Simulation summary

InPtLa [P6̄2m, hexagonal], r²SCAN geometry; r2SCAN + spin-orbit coupling + Boltzmann transport with a constant relaxation time (remark: the same calculation in r2SCAN missed its lab check on Hall coefficients for a constant mean free path); ordinary RH at 295 K (H ∥ a, low-field limit, negative if electron-like): 5.59 ×10⁻¹⁰ m³/C; RH (ordinary, B → 0, B ∥ c, T = 295 K, negative if electron-like): 12.4 ×10⁻¹⁰ m³/C; direction-averaged ordinary low-field Hall coefficient RH at 295 K (negative for electrons): 7.88 ×10⁻¹⁰ m³/C
Ni₂CaSi₂ [I4/mmm, tetragonal], r²SCAN geometry; HSE06 + Boltzmann transport with a constant relaxation time (remark: the same calculation in r2SCAN missed its lab check on Hall coefficients for a constant mean free path); ordinary RH at 295 K (H ∥ a, low-field limit, negative if electron-like): 0.878 ×10⁻¹⁰ m³/C; RH (ordinary, B → 0, B ∥ c, T = 295 K, negative if electron-like): 0.539 ×10⁻¹⁰ m³/C; direction-averaged ordinary low-field Hall coefficient RH at 295 K (negative for electrons): 0.765 ×10⁻¹⁰ m³/C
SrPtSb [P-6m2], r2SCAN structure; PBEsol + Boltzmann transport with a constant mean free path (remark: the same calculation in r2SCAN missed its lab check; without dispersion, so weakly bound layers or chains may lie too far apart; so anisotropic that a polycrystal's value can lie far from the mean); ordinary RH at 295 K (H ∥ a, low-field limit, negative if electron-like): 3.35 ×10⁻¹⁰ m³/C; RH (ordinary, B → 0, B ∥ c, T = 295 K, negative if electron-like): 4.48 ×10⁻¹⁰ m³/C; direction-averaged ordinary low-field Hall coefficient RH at 295 K (negative for electrons): 3.73 ×10⁻¹⁰ m³/C
La3Ga4Cl [I4/mcm], r2SCAN structure; r2SCAN + Boltzmann transport with a constant relaxation time (remark: this method missed its lab check on Hall coefficients for a constant mean free path; the mean Hall coefficient's sign depends on the scattering that is assumed); ordinary RH at 295 K (H ∥ a, low-field limit, negative if electron-like): -1.06 ×10⁻¹⁰ m³/C; RH (ordinary, B → 0, B ∥ c, T = 295 K, negative if electron-like): 16.4 ×10⁻¹⁰ m³/C; direction-averaged ordinary low-field Hall coefficient RH at 295 K (negative for electrons): 4.77 ×10⁻¹⁰ m³/C
PdIrB [Fdd2, orthorhombic], r2SCAN-relaxed structure, c < a < b; r2SCAN + spin-orbit coupling + Boltzmann transport with a constant mean free path (remark: the same calculation in r2SCAN missed its lab check); ordinary RH at 295 K (H ∥ a, low-field limit, negative if electron-like): -4.72 ×10⁻¹⁰ m³/C; weak-field ordinary Hall coefficient at 295 K with the magnetic field along the b axis: -0.977 ×10⁻¹⁰ m³/C; RH (ordinary, B → 0, B ∥ c, T = 295 K, negative if electron-like): 2.20 ×10⁻¹⁰ m³/C; direction-averaged ordinary low-field Hall coefficient RH at 295 K (negative for electrons): -1.16 ×10⁻¹⁰ m³/C
D022 Ni₃V [I4/mmm, tetragonal]; r2SCAN + Boltzmann transport with electron-phonon scattering (remark: this method missed its lab check on Hall coefficients for a constant mean free path); ordinary RH at 295 K (H ∥ a, low-field limit, negative if electron-like): 2.07 ×10⁻¹⁰ m³/C; RH (ordinary, B → 0, B ∥ c, T = 295 K, negative if electron-like): 2.48 ×10⁻¹⁰ m³/C; direction-averaged ordinary low-field Hall coefficient RH at 295 K (negative for electrons): 2.20 ×10⁻¹⁰ m³/C; lattice-scattering-limited Hall mobility at 295 K based on averages over directions: 16 cm² V⁻¹ s⁻¹
InAu₅K₃ [Imma, orthorhombic], r2SCAN cell and atomic positions, with b > c > a; LAK + Boltzmann transport with a constant mean free path (remark: the same calculation in r2SCAN missed its lab check); ordinary RH at 295 K (H ∥ a, low-field limit, negative if electron-like): -11.4 ×10⁻¹⁰ m³/C; weak-field ordinary Hall coefficient at 295 K with the magnetic field along the b axis: -14.7 ×10⁻¹⁰ m³/C; RH (ordinary, B → 0, B ∥ c, T = 295 K, negative if electron-like): -1.77 ×10⁻¹⁰ m³/C; direction-averaged ordinary low-field Hall coefficient RH at 295 K (negative for electrons): -9.30 ×10⁻¹⁰ m³/C
PbAgLu [P6̄2m, hexagonal], r²SCAN geometry; r2SCAN + Boltzmann transport with a constant relaxation time (remark: this method missed its lab check on Hall coefficients for a constant mean free path; so anisotropic that a polycrystal's value can lie far from the mean); ordinary RH at 295 K (H ∥ a, low-field limit, negative if electron-like): -24.3 ×10⁻¹⁰ m³/C; RH (ordinary, B → 0, B ∥ c, T = 295 K, negative if electron-like): 195 ×10⁻¹⁰ m³/C; direction-averaged ordinary low-field Hall coefficient RH at 295 K (negative for electrons): 48.9 ×10⁻¹⁰ m³/C
rock salt hafnium nitride, r²SCAN geometry; r2SCAN + Boltzmann transport with a constant mean free path (remark: this method missed its lab check); weak-field ordinary Hall coefficient at 295 K: -1.18 ×10⁻¹⁰ m³/C
Bi₂LaLi [P4/nmm, tetragonal], r²SCAN geometry; LAK + Boltzmann transport with a constant relaxation time (remark: the same calculation in r2SCAN missed its lab check on Hall coefficients for a constant mean free path; without dispersion, so weakly bound layers or chains may lie too far apart; so anisotropic that a polycrystal's value can lie far from the mean); ordinary RH at 295 K (H ∥ a, low-field limit, negative if electron-like): -23.7 ×10⁻¹⁰ m³/C; RH (ordinary, B → 0, B ∥ c, T = 295 K, negative if electron-like): 0.720 ×10⁻¹⁰ m³/C; direction-averaged ordinary low-field Hall coefficient RH at 295 K (negative for electrons): -15.6 ×10⁻¹⁰ m³/C
Nb3Be2 [P4/mbm], r2SCAN structure; LAK + Boltzmann transport with a constant relaxation time (remark: the same calculation in r2SCAN missed its lab check on Hall coefficients for a constant mean free path); ordinary RH at 295 K (H ∥ a, low-field limit, negative if electron-like): 1.10 ×10⁻¹⁰ m³/C; RH (ordinary, B → 0, B ∥ c, T = 295 K, negative if electron-like): 2.45 ×10⁻¹⁰ m³/C; direction-averaged ordinary low-field Hall coefficient RH at 295 K (negative for electrons): 1.55 ×10⁻¹⁰ m³/C
Re₂P [Pnma, orthorhombic], crystal structure from r2SCAN, cell edges b, a, c in order of increasing length; LAK + Boltzmann transport with a constant relaxation time (remark: the same calculation in r2SCAN missed its lab check on Hall coefficients for a constant mean free path); ordinary RH at 295 K (H ∥ a, low-field limit, negative if electron-like): -2.51 ×10⁻¹⁰ m³/C; weak-field ordinary Hall coefficient at 295 K with the magnetic field along the b axis: -2.87 ×10⁻¹⁰ m³/C; RH (ordinary, B → 0, B ∥ c, T = 295 K, negative if electron-like): 0.434 ×10⁻¹⁰ m³/C; direction-averaged ordinary low-field Hall coefficient RH at 295 K (negative for electrons): -1.65 ×10⁻¹⁰ m³/C
AuNaGe [Imm2, orthorhombic], structure optimized with r2SCAN, axes chosen so that c > b > a; HSE06 + Boltzmann transport with a constant mean free path (remark: the same calculation in r2SCAN missed its lab check; so anisotropic that a polycrystal's value can lie far from the mean); ordinary RH at 295 K (H ∥ a, low-field limit, negative if electron-like): 2.11 ×10⁻¹⁰ m³/C; weak-field ordinary Hall coefficient at 295 K with the magnetic field along the b axis: 2.08 ×10⁻¹⁰ m³/C; RH (ordinary, B → 0, B ∥ c, T = 295 K, negative if electron-like): 4.50 ×10⁻¹⁰ m³/C; direction-averaged ordinary low-field Hall coefficient RH at 295 K (negative for electrons): 2.90 ×10⁻¹⁰ m³/C
Ti₃O [P3̄1c, trigonal], r²SCAN geometry; PBEsol + Boltzmann transport with a constant relaxation time (remark: the same calculation in r2SCAN missed its lab check on Hall coefficients for a constant mean free path; the mean Hall coefficient's sign depends on the scattering that is assumed; so anisotropic that a polycrystal's value can lie far from the mean); ordinary RH at 295 K (H ∥ a, low-field limit, negative if electron-like): -8.66 ×10⁻¹⁰ m³/C; RH (ordinary, B → 0, B ∥ c, T = 295 K, negative if electron-like): 10.2 ×10⁻¹⁰ m³/C; direction-averaged ordinary low-field Hall coefficient RH at 295 K (negative for electrons): -2.38 ×10⁻¹⁰ m³/C
YPdGa [Pnma], r2SCAN structure, axes b < a < c; LAK + Boltzmann transport with a constant relaxation time (remark: the same calculation in r2SCAN missed its lab check on Hall coefficients for a constant mean free path); ordinary RH at 295 K (H ∥ a, low-field limit, negative if electron-like): -1.10 ×10⁻¹⁰ m³/C; weak-field ordinary Hall coefficient at 295 K with the magnetic field along the b axis: -4.37 ×10⁻¹⁰ m³/C; RH (ordinary, B → 0, B ∥ c, T = 295 K, negative if electron-like): -0.563 ×10⁻¹⁰ m³/C; direction-averaged ordinary low-field Hall coefficient RH at 295 K (negative for electrons): -2.01 ×10⁻¹⁰ m³/C
Ni₃Zr₂Si₄ [Cmce, orthorhombic], r2SCAN cell and atomic positions, with b > c > a; HSE06 + Boltzmann transport with a constant mean free path (remark: the same calculation in r2SCAN missed its lab check; a component's sign depends on the scattering that is assumed; so anisotropic that a polycrystal's value can lie far from the mean); ordinary RH at 295 K (H ∥ a, low-field limit, negative if electron-like): 9.72 ×10⁻¹⁰ m³/C; weak-field ordinary Hall coefficient at 295 K with the magnetic field along the b axis: 2.20 ×10⁻¹⁰ m³/C; RH (ordinary, B → 0, B ∥ c, T = 295 K, negative if electron-like): -0.141 ×10⁻¹⁰ m³/C; direction-averaged ordinary low-field Hall coefficient RH at 295 K (negative for electrons): 3.92 ×10⁻¹⁰ m³/C